{"formula": "amorphous In-Ga oxide (In:Ga = 1:5)", "case": "Ga atom (bonded to 5 O; 3.82 Å from the defect) at an O vacancy holding one H (charge +1; as H on metal; the missing O was bonded to 3 Ga; nearest metals Ga at 1.7 Å, Ga at 2.1 Å, Ga at 2.2 Å, Ga at 3.4 Å and Ga at 3.6 Å)", "xc": "DFT-r2SCAN", "remark": "not checked against measurements; a learned potential made the glass; the structure isn't a minimum in HSE06; without the cell's charged background, about 0.2 eV higher per unit of positive charge; with the core hole its sign may differ", "initial-state Ga 1s binding-energy shift (relative to its element's mean in the defect-free film) [eV]": -0.21, "initial-state Ga 1s binding-energy shift (relative to the same atom without the defect) [eV]": 0.00}
{"formula": "a-InGaO (In:Ga = 1:2)", "case": "Ga atom (bonded to 5 O; 3.93 Å from the defect) at an O vacancy holding one H (charge -1; as H on metal; the missing O was bonded to 3 In and 1 Ga; nearest metals Ga at 1.8 Å, In at 2.2 Å, In at 2.4 Å, In at 2.7 Å and Ga at 2.8 Å)", "xc": "DFT-r2SCAN", "remark": "not checked against measurements; a learned potential made the glass; metals trap two of the electrons, and in HSE06 such forms are almost never as stable as charge +1; includes a lasting rearrangement of the glass; without the cell's charged background, about 0.2 eV higher per unit of positive charge; with the core hole its sign may differ", "initial-state Ga 1s binding-energy shift (relative to its element's mean in the defect-free film) [eV]": 0.27, "initial-state Ga 1s binding-energy shift (relative to the same atom without the defect) [eV]": 0.16}
{"formula": "amorphous In-Ga-Zn oxide (In:Ga:Zn = 1:4:1)", "case": "Ga atom (bonded to 5 O; 3.64 Å from the defect) at an O vacancy holding one H (charge +1; as H on metal; the missing O was bonded to 2 Ga and 1 Zn; nearest metals Ga at 1.7 Å, Ga at 2.2 Å, Zn at 2.7 Å, Ga at 2.9 Å and Ga at 3.5 Å)", "xc": "DFT-r2SCAN", "remark": "not checked against measurements; a learned potential made the glass; without the cell's charged background, about 0.2 eV higher per unit of positive charge; with the core hole its sign may differ", "initial-state Ga 1s binding-energy shift (relative to its element's mean in the defect-free film) [eV]": 0.28, "initial-state Ga 1s binding-energy shift (relative to the same atom without the defect) [eV]": 0.04}
{"formula": "a-GaZnO (Ga:Zn = 5:1)", "case": "Ga atom (neighbours O at 1.83, 1.87 and 1.89 Å; H at 1.56 Å; nearest metal Ga at 3.01 Å; 1.56 Å from the defect) at an O vacancy with one H 3.9 Å away (charge +1; as H on metal; the missing O was bonded to 3 Ga; the metals nearest to the vacant site are Ga at 1.8 Å, Ga at 2.1 Å, Ga at 2.4 Å, Ga at 2.9 Å and Ga at 3.2 Å)", "xc": "DFT-r2SCAN", "remark": "not checked against measurements; a learned potential made the glass; without the cell's charged background, about 0.2 eV higher per unit of positive charge; with the core hole its sign may differ", "initial-state Ga 1s binding-energy shift (relative to its element's mean in the defect-free film) [eV]": 0.19, "initial-state Ga 1s binding-energy shift (relative to the same atom without the defect) [eV]": -0.01}